{"compound": "Ru2Co5Ge2Si2", "space_group": "P3m1", "system": "Al substituting for Co (next to 3 Co, 4 Ge, 3 Ru and 1 Si), 20% Al", "method": "GGA-PBEsol", "remark": "doubtful: the cells may differ in a second way, such as a distortion that only some of them made, so their differences needn't come from the stated change", "mean distance from the doped site to its 11 nearest neighbours [Å]": 2.777}